Simulation summary

NaAgMnBr4 (space group Imma) by r2SCAN+U+rVV10 -> sodium electric field gradient (Vzz) 0.24 ×10²¹ V/m², ηQ(Na) 0.37, unsigned quadrupole coupling constant (QCC) of Na 0.609 MHz, maximum sodium nuclear quadrupole resonance (NQR) frequency 0.311 MHz, silver electric field gradient (Vzz) 2.15 ×10²¹ V/m², ηQ(Ag) 0.34
monoclinic La2Ni2Cu3 (space group C2/m, monoclinic) by r²SCAN -> R at λ = 450 nm 53 %, R at λ = 550 nm 57 %, R at λ = 633 nm 59 %, R at λ = 650 nm 59 %